DFT results

* HfTiBN in R3m: RPBE electronic DOS in a window of about ±0.4 eV centered on the Fermi energy 0.247 states/eV per atom
* Si4GeC3 in P-43m: DFT (LDA) (remark: doubtful) electronic DOS in a window of about ±0.4 eV centered on the Fermi energy 0.099 states/eV per atom
* LaCu2Si2 in I4/mmm, #139, substitutional Pd impurity at the Cu site, dopant: Pd, 25%: DFT (r2SCAN) (remark: doubtful: the k-mesh, or the interpolation on it, may be too coarse) electronic DOS in a window of about ±0.4 eV centered on the Fermi energy 0.333 states/eV per atom
* ordered Hf0.6Zr0.4N in R-3m, #166, neutral missing N atom (next to 6 Zr), periodic cell with 30 atoms: DFT (PBE) electronic DOS in a window of about ±0.4 eV centered on the Fermi energy 0.322 states/eV per atom
* TaMoN2 in P6_3/mmc, #194, neutral Ta on the Mo site, periodic cell with 32 atoms: DFT (PBE) electronic DOS in a window of about ±0.4 eV centered on the Fermi energy 0.289 states/eV per atom
* TiLi in P4/nmm, #129: DFT (PBEsol) electronic DOS in a window of about ±0.4 eV centered on the Fermi energy 0.762 states/eV per atom
* palladium silicide in P31m, #157, substitutional Zn impurity at the Si site (site 2 of 2), substituted fraction x = 1/9: DFT (PBEsol) electronic DOS in a window of about ±0.4 eV centered on the Fermi energy 0.305 states/eV per atom
* HfNb2Mo3N6 in P-62m, #189: DFT (LDA) electronic DOS in a window of about ±0.4 eV centered on the Fermi energy 0.350 states/eV per atom
* fcc ruthenium, neutral Ru interstitial, periodic cell with 27 atoms: DFT (PBEsol) electronic DOS in a window of about ±0.4 eV centered on the Fermi energy 0.947 states/eV per atom
* Hf2CN in P4/mmm, O substituting for N, 1 in 8: DFT (r2SCAN) electronic DOS in a window of about ±0.4 eV centered on the Fermi energy 0.214 states/eV per atom
* Zr4Co7Si6 in Im-3m, W substituting for Zr, 1 in 8: DFT (r2SCAN) electronic DOS in a window of about ±0.4 eV centered on the Fermi energy 0.423 states/eV per atom, spin polarization near EF 17.49 %, net spin magnetisation per cell 3.687 Bohr magnetons, maximum spin magnetic moment on a single atom 0.671 Bohr magnetons
* Co3NiAl4 in Im-3m, #229: DFT (PBEsol) electronic DOS in a window of about ±0.4 eV centered on the Fermi energy 0.526 states/eV per atom, spin polarization near EF 13.42 %, Voigt–Reuss–Hill shear modulus 86.44 GPa, E_VRH 224.6 GPa, maximum spin magnetic moment on a single atom 0.247 Bohr magnetons, formation energy referenced to the Pm-3m phases of CoAl and NiAl 14.87 meV atom⁻¹
* SnSi2Ge3 in P3m1, #156, neutral Si on the Ge site (next to 3 Si and 1 Sn), periodic cell with 24 atoms: r2SCAN+rVV10 electronic DOS in a window of about ±0.4 eV centered on the Fermi energy 0.062 states/eV per atom
* TaMoSe3Te in P3m1, #156, substitutional Nb impurity at the Ta site, substituted fraction x = 1/4: r2SCAN+rVV10 (remark: doubtful: the cells may differ in a second way, such as a distortion that only some of them made, so their differences needn't come from the stated change) electronic DOS in a window of about ±0.4 eV centered on the Fermi energy 0.340 states/eV per atom
* HfZrTi2Si8 in Cm, Mg substituting for Ti, 1 in 4: DFT (PBE) electronic DOS in a window of about ±0.4 eV centered on the Fermi energy 0.255 states/eV per atom
* Au4Cu in R-3m: DFT (PBE) electronic DOS in a window of about ±0.4 eV centered on the Fermi energy 0.309 states/eV per atom